Calculations on MoN [P63/mmc] (-0.5% uniaxial strain along [0001]) with PBEsol (remark: without LO-TO splitting) yield a highest-frequency Γ mode without LO–TO splitting of 620 cm-1.
With PET-MAD-S 1.6 (machine-learned potential), we obtain for Ag3AuSe2 [#155] (remark: without LO-TO splitting) a highest-frequency Γ mode without LO–TO splitting of 201 cm-1.
Calculations on Ti3Co2In3 [#189] with PBEsol (remark: without LO-TO splitting) yield a highest-frequency Γ mode without LO–TO splitting of 263 cm-1.
Calculations on Ga2S2Te [#9] (uniaxially strained by +3% along [100], zero transverse strain) with PET-MAD-S 1.6 (machine-learned potential) (remark: without LO-TO splitting) yield a highest-frequency Γ mode without LO–TO splitting of 377 cm-1.
Calculations on Al4AsSb3 [#38] (external pressure of 1 GPa) with PBEsol (remark: without LO-TO splitting) yield a highest-frequency Γ mode without LO–TO splitting of 354 cm-1.
Calculations on AsTe3 [#47] (lattice parameters set to SbTe3 values) with LDA (remark: without LO-TO splitting) yield a highest-frequency Γ mode without LO–TO splitting of 155 cm-1.
With r2SCAN, we obtain for D019 Fe3Sn [P63/mmc] (-2.4% biaxial strain in the (0001) plane) (remark: without LO-TO splitting) a highest-frequency Γ mode without LO–TO splitting of 282 cm-1.
With PBEsol, we obtain for In3Al2P4Sb [#44] (lattice parameters set to In3Al2As4Sb values) (remark: without LO-TO splitting) a highest-frequency Γ mode without LO–TO splitting of 369 cm-1.
Calculations on Pr2Fe3CuB4 [#21] with PBEsol (remark: without LO-TO splitting) yield a highest-frequency Γ mode without LO–TO splitting of 635 cm-1.
Calculations on NbRuMo4 [Cmm2] with SevenNet-l3i5 (machine-learned potential) (remark: without LO-TO splitting) yield a highest-frequency Γ mode without LO–TO splitting of 243 cm-1.
With PBEsol, we obtain for IrAsTe [#31] (remark: without LO-TO splitting) a highest-frequency Γ mode without LO–TO splitting of 271 cm-1.
Calculations on L11 PtCu [#166] (external pressure of 6 GPa) with MACE-MPA-0 (machine-learned potential) (remark: without LO-TO splitting) yield a highest-frequency Γ mode without LO–TO splitting of 240 cm-1.